[r²SCAN] Cu2HgTiTe4 (I-42m): formation energy = -0.31 eV/atom
[r²SCAN] Ni3In2Bi (P-6m2): formation energy = -0.10 eV/atom
[vdW-DF] HfZrPt2S8 (C2/m) (remark: doubtful: it includes the strain energy of another functional's geometry): formation energy = -1.13 eV/atom
[PBEsol+D3(BJ)] Cs2KRbO4Cl2 (Cm) (remark: doubtful: it includes the strain energy of another functional's geometry): formation energy = -1.36 eV/atom
[optB88-vdW] Ba3GaO (Pm-3m): formation energy = -1.34 eV/atom
[vdW-DF3-opt1] BaPdTe (P-6m2): formation energy = -1.21 eV/atom
[WC] Y2CF2 (P-3m1) (remark: doubtful: it includes the strain energy of another functional's geometry): formation energy = -2.58 eV/atom
[PET-OMAD-S (machine-learned potential)] Hg5S3Te2 (R3m): formation energy = -0.13 eV/atom
[GGA-PBEsol] La2Rh3Pt (R-3m): formation energy = -0.79 eV/atom
[PBEsol+D3(BJ)] CdZn3O4 (Amm2): formation energy = -1.34 eV/atom
[r2SCAN+D3(BJ)] SiGeTe2I2 (P-1): formation energy = -0.30 eV/atom
[HSE06] Ga2AlN2P (P3m1): formation energy = -0.53 eV/atom
[MS1] MgPtPd2 (P4/mmm): formation energy = -0.54 eV/atom
[PET-OMAD-S (machine-learned potential)] ScZnIn2 (P4/mmm): formation energy = -0.36 eV/atom
[GGA-PBEsol] In2Al3As3Bi2 (Imm2): formation energy = -0.12 eV/atom
[SevenNet-l3i5 (machine-learned potential)] Pd4AgAu3 (R-3m): formation energy = -0.08 eV/atom